According to LAK on r2SCAN geometries, an O atom (bonded to 2 In and 1 Ga; to 1 In and 1 Ga without the defect; 3.52 Å from the defect) at an O vacancy (charge +2; the missing O was bonded to 2 In, 1 Ga and 1 Zn; nearest metals In at 2.3 Å, Zn at 2.4 Å, In at 2.4 Å, Ga at 2.7 Å and Zn at 3.2 Å) in a-InGaZnO₄ (cooling rate 3 K/ps) (remark: such values missed their lab check; a learned potential made the glass) has a ¹⁷O quadrupole coupling C_Q (eQV_zz/h) of 5.45 MHz.